Calculated properties

gas-phase dissociative ionization e⁻ + Co(tmeda) → Co⁺ + tmeda + 2 e⁻, tmeda: tetramethylethylenediamine by r2SCAN-D4//ωB97X-D3(BJ) (remark: not checked against measurements; a ground state's spin is unsure) => thermodynamic threshold (T = 0 K) 9.16 eV
gas-phase dissociative ionization e⁻ + BF3(thf) → BF2(thf) + F⁺ + 2 e⁻, thf: tetrahydrofuran by PBE0-D3(BJ)//ωB97X-D3(BJ) (remark: not checked against measurements) => thermodynamic threshold (T = 0 K) 24.65 eV